Relaxed structures from a DFT study of a vacancy of Zn in ZnS (F-43m)

They can include metastable forms, forms that only their symmetry keeps from distorting, and reference structures, such as a clean host or a free molecule. Many lattices were held, and may come from another functional. Learned potentials proposed many of the starting structures, and made any amorphous part.

A supercell with the defect (108 S and 107 Zn atoms, charge -2), relaxed in r2SCAN:
215
Lattice="0 16.1704 0 -16.1704 0 0 0 0 16.1704" pbc="T T T"
Zn -10.814 0.001 -0.001
Zn -5.356 0 0
Zn -8.086 2.688 0
Zn -10.789 5.382 0.003
Zn -0.001 5.355 0.001
Zn -13.483 8.085 0
Zn -8.085 8.086 0
Zn -2.688 8.085 0
Zn -5.382 10.789 0.002
Zn 0 10.814 0
Zn -8.085 13.483 0
Zn -13.54 2.632 0.057
Zn -2.63 13.54 0.056
S -14.874 1.296 1.297
S -9.437 1.346 1.346
S -4.033 1.351 1.349
S -12.127 4.043 1.339
S -6.738 4.042 1.349
S -1.351 4.031 1.35
S -14.825 6.733 1.346
S -9.432 6.739 1.347
S -4.042 6.738 1.349
S -12.129 9.432 1.349
S -6.738 9.433 1.347
S -1.346 9.437 1.346
S -9.432 12.128 1.349
S -4.042 12.128 1.339
S -12.138 14.821 1.35
S -6.733 14.824 1.346
S -1.294 14.876 1.293
S -14.821 12.138 1.35
Zn -13.539 0.056 2.632
Zn -16.115 2.631 2.632
Zn -0.057 13.541 2.631
Zn -2.631 16.114 2.629
Zn -8.085 0 2.688
Zn -10.801 2.69 2.69
Zn -5.371 2.68 2.681
Zn -13.481 5.369 2.689
Zn -8.086 5.385 2.692
Zn -2.68 5.371 2.68
Zn -10.786 8.084 2.692
Zn -5.385 8.086 2.692
Zn 0 8.085 2.688
Zn -13.491 10.8 2.681
Zn -8.084 10.785 2.692
Zn -2.69 10.801 2.69
Zn -10.8 13.49 2.681
Zn -5.369 13.481 2.69
S -12.127 1.34 4.043
S -6.739 1.35 4.042
S -1.351 1.35 4.031
S -14.831 4.044 4.043
S -9.435 4.041 4.041
S -4.044 4.044 4.044
S -12.13 6.736 4.041
S -6.738 6.738 4.042
S -1.35 6.739 4.042
S -14.821 9.432 4.042
S -9.432 9.433 4.042
S -4.041 9.435 4.041
S -12.127 12.127 4.044
S -6.736 12.13 4.041
S -1.34 12.128 4.042
S -14.821 14.821 4.031
S -9.432 14.821 4.042
S -4.042 14.831 4.042
Zn -10.789 0.003 5.382
Zn 0 0.001 5.355
Zn -13.481 2.69 5.37
Zn -8.086 2.693 5.385
Zn -2.68 2.68 5.371
Zn -16.168 5.382 5.382
Zn -10.785 5.386 5.386
Zn -5.386 5.386 5.386
Zn -13.478 8.084 5.385
Zn -8.085 8.085 5.388
Zn -2.692 8.087 5.385
Zn -10.785 10.785 5.386
Zn -5.386 10.785 5.386
Zn -0.003 10.789 5.381
Zn -13.491 13.49 5.37
Zn -8.084 13.478 5.385
Zn -2.69 13.481 5.369
Zn -5.382 16.168 5.381
S -14.825 1.346 6.733
S -9.432 1.347 6.738
S -4.042 1.35 6.738
S -12.13 4.041 6.736
S -6.738 4.043 6.738
S -1.35 4.042 6.738
S -14.824 6.739 6.738
S -9.433 6.738 6.737
S -4.043 6.738 6.738
S -12.128 9.432 6.738
S -6.737 9.434 6.737
S -1.347 9.433 6.738
S -14.821 12.129 6.738
S -9.432 12.128 6.738
S -4.041 12.13 6.735
S -12.129 14.821 6.738
S -6.738 14.824 6.738
S -1.346 14.825 6.733
Zn -13.483 0 8.085
Zn -8.085 0 8.085
Zn -2.688 0 8.085
Zn -10.786 2.692 8.084
Zn -5.385 2.692 8.086
Zn -0.001 2.688 8.085
Zn -13.479 5.385 8.084
Zn -8.085 5.388 8.085
Zn -2.693 5.385 8.086
Zn -10.783 8.085 8.085
Zn -5.388 8.085 8.085
Zn 0 8.085 8.085
Zn -13.478 10.785 8.086
Zn -8.085 10.783 8.085
Zn -2.692 10.786 8.084
Zn -10.786 13.478 8.086
Zn -5.385 13.478 8.084
Zn 0 13.483 8.085
S -12.129 1.35 9.432
S -6.738 1.347 9.432
S -1.346 1.346 9.437
S -14.821 4.042 9.432
S -9.432 4.043 9.432
S -4.041 4.041 9.435
S -12.128 6.738 9.432
S -6.737 6.738 9.433
S -1.347 6.738 9.432
S -14.823 9.432 9.432
S -9.433 9.433 9.433
S -4.042 9.433 9.432
S -12.129 12.129 9.435
S -6.738 12.128 9.432
S -1.349 12.129 9.432
S -14.824 14.824 9.437
S -9.432 14.824 9.432
S -4.042 14.821 9.432
Zn -5.382 0.003 10.789
Zn -0.001 -0.001 10.815
Zn -13.49 2.68 10.8
Zn -8.085 2.692 10.785
Zn -2.69 2.689 10.801
Zn -10.785 5.386 10.785
Zn -5.386 5.386 10.784
Zn -0.003 5.382 10.789
Zn -13.479 8.086 10.785
Zn -8.085 8.085 10.782
Zn -2.692 8.084 10.785
Zn -16.168 10.788 10.788
Zn -10.785 10.784 10.785
Zn -5.386 10.785 10.784
Zn -13.481 13.48 10.801
Zn -8.086 13.478 10.785
Zn -2.68 13.491 10.8
Zn -10.789 16.168 10.789
S -14.82 1.349 12.138
S -9.432 1.35 12.128
S -4.043 1.339 12.128
S -12.127 4.044 12.127
S -6.736 4.041 12.129
S -1.34 4.043 12.128
S -14.821 6.738 12.128
S -9.432 6.738 12.128
S -4.041 6.736 12.129
S -12.129 9.435 12.129
S -6.738 9.432 12.128
S -1.349 9.432 12.128
S -14.831 12.127 12.127
S -9.435 12.129 12.129
S -4.044 12.127 12.126
S -12.127 14.831 12.127
S -6.738 14.821 12.128
S -1.35 14.82 12.139
Zn -8.085 0 13.482
Zn -2.63 0.055 13.54
Zn -0.056 2.63 13.54
Zn -10.8 2.68 13.49
Zn -5.37 2.69 13.48
Zn -13.491 5.37 13.491
Zn -8.085 5.385 13.478
Zn -2.69 5.37 13.481
Zn -10.786 8.086 13.478
Zn -5.385 8.084 13.478
Zn 0 8.085 13.482
Zn -13.48 10.801 13.481
Zn -8.086 10.785 13.478
Zn -2.681 10.799 13.49
Zn -16.114 13.538 13.539
Zn -10.801 13.48 13.481
Zn -5.371 13.49 13.49
Zn -13.539 16.114 13.54
S -6.733 1.346 14.824
S -12.139 1.35 14.821
S -14.822 4.032 14.821
S -9.433 4.042 14.821
S -4.044 4.044 14.83
S -12.129 6.738 14.821
S -6.739 6.739 14.823
S -1.346 6.733 14.824
S -14.824 9.437 14.824
S -9.432 9.433 14.823
S -4.042 9.432 14.821
S -12.128 12.128 14.831
S -6.738 12.129 14.821
S -1.35 12.138 14.82
S -9.437 14.824 14.824
S -4.032 14.82 14.82
S -1.295 1.295 14.875
S -14.874 14.873 14.875
Zn -2.631 2.631 16.112
Zn -13.54 13.539 16.116
Zn -5.383 5.383 16.168
Zn -10.789 10.789 16.168
